| formula | symmetry | system | functional | remark | result |
|---|---|---|---|---|---|
| bare a-HfO2 | - | Si atom (in C3H9Si; bonded to 3 C, and to O of the surface) of reacted SiMe3Cl (split into C3H9Si (on O) and Cl (on Hf)), at a coverage of 0.84/nm² | r2SCAN ΔSCF on r2SCAN+rVV10 geometries | its lab check passed, but had no case like this; one small patch, and a learned potential made the glass; other products may be lower | core-level Si 2p3/2 binding energy (from the vacuum level of the adsorbate-free surface, calibrated to one measured line) 105.96 eV |
| Os | P63/mmc, no. 194 | bound vacancy–nitrogen pair, N coordinated by 3 Os | r2SCAN meta-GGA | - | vibrational energy ħω of N in the fixed host (lowest of three modes) 63 meV; vibrational energy ħω of N in the fixed host (middle of three modes) 63 meV; vibrational energy ħω of N in the fixed host (highest of three modes) 67 meV |
| bare Ru(0001) | - | reaction TiCl3* → TiCl2* + Cl* (further dissociation; following TiCl4 → TiCl3* + Cl*; the grafted Ti is bonded to three Ru of the surface), 1.01 nm² cell | r2SCAN+rVV10 | not checked against measurements; a higher saddle may lie on the way; the forward barrier counts from a state in which a bond has already changed; the saddle covers only a later part of the step; the saddle covers only part of the step; the starting surface has a lower form | reverse barrier 0.25 eV |
| surface formed when 9.4 Cl atoms per nm² are added to clean Ge(100) with p(2×2) dimer buckling | - | recoil ejection of GeCl3 from the surface, center-of-mass impulse on GeCl3 along the outward normal, with its Ge atom 1.39 Å below the highest atom and 1 Ge-Ge bond to the substrate, cell area 1.28 nm², T = 0 K | r2SCAN molecular dynamics | this method missed its lab check on differences between elements' cohesive energies; may be off, as the trajectory didn't conserve energy well; the threshold for a recoil of one of its atoms alone could be quite different | threshold recoil energy 2.66 eV; ratio of the threshold recoil energy to the frozen-atom removal energy 1.24 |
| the gas-phase protolysis Sn(CH3)3Cl + HCl → Sn(CH3)2Cl2 + CH4 | - | - | PW6B95-D3(BJ)//ωB97X-D3(BJ) | the same calculation in ωB97M-V missed its lab check on activation energies | activation enthalpy at 298 K (from separated reactants, singlet path) 77.3 kJ/mol |
| a-In–Ga–Zn–O with cation ratio In:Ga:Zn = 2:3:1 | - | Zn atom (bonded to 5 O; 3.94 Å from the defect) at an O vacancy holding one H (charge +1; as H on metal; the missing O was bonded to 1 In, 2 Ga and 1 Zn; nearest metals Ga at 2.0 Å, Zn at 2.1 Å, In at 2.3 Å, Ga at 2.4 Å and Ga at 3.4 Å) | r2SCAN meta-GGA | not checked against measurements; a learned potential made the glass; includes a lasting rearrangement of the glass; without the cell's charged background, about 0.2 eV higher per unit of positive charge; with the core hole its sign may differ | initial-state Zn 1s binding-energy shift (relative to its element's mean in the defect-free film) -0.41 eV; initial-state Zn 1s binding-energy shift (relative to the same atom without the defect) 0.12 eV |
| Co atom dissolved interstitially in amorphous Zr2Al2O7 | - | charge state q = +2, lowest-energy site per supercell, averaged over supercells | r2SCAN meta-GGA | a learned potential made the glass | Bader charge of Co 1.32 e; net spin moment 3 μB |
| Al/m-ZrO2(-111) (single adatom, clean surface) | - | - | r2SCAN+rVV10 | this method missed its lab check on metal adatoms | adsorption energy from the free atom (negative if bound) -2.580 eV |
| wurtzite Al0.75Sc0.25N with Hf on 6.25% of the cation sites and compensating vacancies on 2.08% of the cation sites | - | (0001) film at +2% biaxial strain, one quasi-random Al32Sc12Hf3N48 cell, uniform polarization reversal through the layered hexagonal structure | HSE06 on r2SCAN+rVV10 geometries | not checked against measurements | switching barrier 100.4 meV per formula unit |
| Pd2Si | P-62m | Hf on Pd's site, the lowest of the inequivalent sites | r2SCAN meta-GGA | not checked against measurements; the whole cell distorts, so it may depend on the cell's size | solution energy (against bulk Hf and bulk Pd) -0.16 eV |
| rhombohedral LaAlO3 | R-3c | interstitial Ag | G0W0@r2SCAN + r2SCAN relaxation energies | a lower state may be missing; less sure for a partly filled d or f shell; r2SCAN misplaces the host's 4f levels; the host's gap may be too narrow; not converged with the cell's size; not checked against measurements | transition level above valence band (+3/+2) 1.02 eV; transition level above valence band (+2/+1) 1.69 eV |
| amorphous In-Zn mixed oxide with a molar In-to-Zn ratio of 1:1 | - | In atom (bonded to 5 O; 3.07 Å from the defect) at interstitial H (charge +1; as a hydroxyl; nearest metals Zn at 2.5 Å, Zn at 2.6 Å, Zn at 2.6 Å, In at 2.6 Å and In at 2.8 Å) | r2SCAN meta-GGA | not checked against measurements; a learned potential made the glass; without the cell's charged background, about 0.2 eV higher per unit of positive charge; with the core hole its sign may differ | initial-state In 1s binding-energy shift (relative to its element's mean in the defect-free film) 0.42 eV; initial-state In 1s binding-energy shift (relative to the same atom without the defect) -0.02 eV |
| one adsorbed Al atom at an A-type step (square microfacet) of Al(111) with an alternating Al–Ti step edge | - | - | transition-state theory on RPBE with PBEsol's prefactor | the same calculation in r2SCAN+rVV10 missed its lab check on barriers; probably depends on the cell's size; the slab's magnetism may be an artefact; the added element's arrangement is assumed | rate per path of descending the step by a hop (25 °C) 65000 s⁻¹; rate per path of descending the step by a hop (100 °C) 2.5e+06 s⁻¹; rate per path of descending the step by a hop (250 °C) 1.6e+08 s⁻¹; rate per path of descending the step by a hop (400 °C) 1.6e+09 s⁻¹ |
| Ga2O3 in the amorphous state | - | H atom (neighbours Ga at 1.63 Å (which has 4 O), Ga at 1.78 Å (4 O); nearest O at 2.38 and 2.41 Å) at interstitial H (charge -1; as H on metal; nearest metals Ga at 1.6 Å, Ga at 1.8 Å, Ga at 2.8 Å, Ga at 2.9 Å and Ga at 3.0 Å) | HSE06 on r2SCAN geometries | such values missed their lab check, which had only other elements; a learned potential made the glass; usually not the lowest form at this charge | quadrupole coupling C_Q of ²H 0.072 MHz; field-gradient asymmetry η 0.37 |
| the reaction Hf(CH3NCH2)(N(CH3)2)3* → Hf(N(CH3)2)3* + CH3NCH2* on Si-terminated HfSi(210) (axes b < c < a) | - | - | harmonic transition-state theory on rev-vdW-DF2 | this method missed its lab check on barriers | log10 of the forward rate constant in s⁻¹ (200 °C) 5.5; log10 of the forward rate constant in s⁻¹ (300 °C) 6.9; log10 of the forward rate constant in s⁻¹ (400 °C) 7.9; log10 of the backward rate constant in s⁻¹ (300 °C, per site at unit coverages) 4.8 |
| H_O (one H in an O vacancy) in amorphous In2O3, modelled in 150-atom cells | - | q = 0, d(H–In) = 1.86 Å, 1.96 Å, d_min(H···O) = 2.43 Å | r2SCAN meta-GGA | a learned potential made the glass | Bader charge of H -0.48 e |
| HfO4Zr | Pc, no. 7 | silicon atom occupying a hafnium lattice site next to a carbon atom occupying an oxygen lattice site, polar orthorhombic phase, Hf and Zr in alternate (001) planes, charge -1, spin 1/2, on the O site with 2 Hf and 2 Zr at a mean 2.19 Å, about C1 symmetry, nucleus: O with 2 Hf at 2.07 to 2.12 Å and 1 Zr at 2.14 Å, 4.39 Å from the atom with the most spin | PBEsol on HSE06 geometries | this charge is never the stable one | isotropic ¹⁷O hyperfine coupling a -8.11 MHz; axial ¹⁷O hyperfine coupling b (A∥ = a + 2b) -2.65 MHz; quadrupole coupling eQVzz/h of ¹⁷O 1.49 MHz; net spin on the atom (in its Voronoi cell) 0.016 electrons |
| GeO2 on (110)-oriented Ge | - | O atom (bonded to 2 Ge at 1.73 to 1.79 Å with an angle of 134°; 3.4 Å from the defect's centre; 0.6 Å into the amorphous GeO2 from the interface) at a Ge dangling bond (backed by three Ge) (charge -1; 0.5 Å into the Ge from the interface) in a stack | PBEsol ΔSCF on HSE06 geometries | atoms' shifts narrowly missed their lab check; one small model of the interface | core-level O 1s binding-energy shift (relative to the same atom without the defect) -0.35 eV; initial-state part of the O 1s shift (relative to the same atom without the defect) -0.35 eV; final-state (screening) part of the O 1s shift (relative to the same atom without the defect) 0.00 eV |
| adsorbed AlH(CH3)2 on the Al-terminated (001) surface of θ-CuAl2 with a hexafluoroacetylacetonate (hfac) precoverage of 2.2 per nm² | - | 1.83 nm² cell, hfac: hexafluoroacetylacetonate | rev-vdW-DF2 | this method missed its lab check on clean surfaces; the layer rearranges into a lower form than its reference; the search may have missed a lower arrangement of the layer; the clean surface's cell may differ in width | change in adsorption energy from the clean surface (positive if weaker) 0.09 eV |
| clean Ag(111) surface after uptake of 4.6 F atoms/nm² | - | surface area of 0.86 nm² per cell | rev-vdW-DF2//r2SCAN+rVV10 | r2SCAN+rVV10 missed its lab check on level shifts | work function 6.16 eV; change in work function from the unmodified surface 1.42 eV |
| H/Si(110) (H-capped everywhere but the reacting site) | - | band of the antisymmetric B-H stretch of BH2 bonded to Ge (one mode per cell) at the reacting site after the step BH3(g) → BH2* + H* (at two bonded surface atoms (bare Ge and bare Ge)), in-plane cell area of 1.3 nm² | rev-vdW-DF2 | the product may have lower forms | harmonic wavenumber 2622 cm-1 |
| amorphous In-Ga-Zn oxide (In:Ga:Zn = 3:1:1) | - | O atom (bonded to 2 In, 1 Ga and 1 Zn; 2.94 Å from the defect) at an O vacancy holding one H (charge -1; as H on metal; the missing O was bonded to 2 In and 2 Zn; nearest metals Zn at 1.7 Å, Zn at 1.9 Å, In at 2.4 Å, Zn at 2.5 Å and Ga at 3.2 Å) | HSE06 on r2SCAN geometries | such values missed their lab check; a learned potential made the glass; it may ionize in a larger cell; metals trap two of the electrons, and in HSE06 such forms are almost never as stable as charge +1; includes a lasting rearrangement of the glass | quadrupole coupling C_Q of ¹⁷O 1.71 MHz |
| aqueous cleavage of the Sn-O bond of Sn(CH3)(OH)2-OSn(OH)2CH3 (a cluster model of a tin-oxo resist) by two HF | - | 3 additional H2O treated explicitly, pre-associated etchant at 1 mol dm⁻³, initial addition of the new group to the metal as an alternative to the lowest route found | LC-ωPBE-D3(BJ)/SMD//B3LYP-D4 | this method missed its lab check; the metal has fewer neighbors than in many solids, so may react far more easily than its film; the metal may hold too few waters; ωB97M-V's barriers on metals are below measured ones; forms with a further bridge, which can be much lower, were left out | Gibbs energy barrier at 25 °C (largest rise from the reactants or any minimum reached first) 37.5 kJ/mol |
| alpha-Al2O3 | - | manganese atom occupying an aluminum lattice site, charge 0, spin 2, about C1 symmetry, nucleus: O with 3 Al at 1.83 to 1.97 Å and 1 Mn at 2.07 Å, 2.07 Å from the atom with the most spin | PBEsol on HSE06 geometries | - | isotropic ¹⁷O hyperfine coupling a -10.4 MHz; axial ¹⁷O hyperfine coupling b (A∥ = a + 2b) -1.77 MHz; quadrupole coupling eQVzz/h of ¹⁷O 2.34 MHz; net spin on the atom (in its Voronoi cell) 0.060 electrons |